| Compound | lab value | Theory | Remark | Result |
|---|---|---|---|---|
| film of ZrO2(101) [P42/nmc] on V2O5(001) [P21/m] | - | r2SCAN+rVV10 | - | work of separation 0.51 J/m²; shortest distance across 2.32 Å; interface dipole 0.07 eV |
| Fm-3m CoSi2(111) on P63/mmc Mg(0001) | - | r2SCAN+rVV10 | - | work of separation 2.02 J/m²; shortest distance across 2.58 Å; contact potential 1.35 eV |
| RuP2(101) [Pnnm] grown on LaCuO2(01-12) [R-3m] | - | r2SCAN+rVV10 with HSE06 band edges | - | valence offset (film less substrate) 1.77 eV; conduction offset (film less substrate) -1.00 eV |
| film of W(110) [Im-3m] on In2Se3(10-10) [P61] | - | r2SCAN+rVV10 | - | shortest distance across 2.51 Å; interface dipole 0.25 eV |
| film of SrO(100) [Fm-3m] on BeO(10-10) [P63mc] | - | r2SCAN+rVV10 | - | work of separation 0.77 J/m²; shortest distance across 1.63 Å; interface dipole -2.06 eV |
| Fe contact to InP(110) | Fe on InP: Schottky barrier for electrons 0.55 eV ((110) face, 300 K, n-type, chemically etched surface, I-V) | r2SCAN with HSE06 band edges | this method failed a lab check: a barrier's change between two contacts on one III–V crystal; this method failed a lab check: a barrier's change between two nitrides or other such compounds on Si or Ge | electron barrier 0.29 eV; hole barrier 1.04 eV |
| SrCu2O2(100) [I41/amd] grown on MoS2(0001) [R3m] | - | r2SCAN+rVV10 with HSE06 band edges | - | valence offset (film less substrate) 0.22 eV; conduction offset (film less substrate) 1.90 eV |
| P42/nmc Nb4O5(100) on F-43m GaP(110) | - | r2SCAN+rVV10 with HSE06 band edges | this method failed a lab check: a barrier's change between two metals on one substrate | electron barrier 1.14 eV; hole barrier 1.07 eV |